Calculated properties

DD-RSH-CAM+SOC run on scandium oxysulfide in P-3m1, no. 164 finished: calculated band gap = 3.84 eV
HISS run on In3P2Sb in Imm2, no. 44, in the unit cell of In3P2As finished: calculated smallest direct gap = 1.332 eV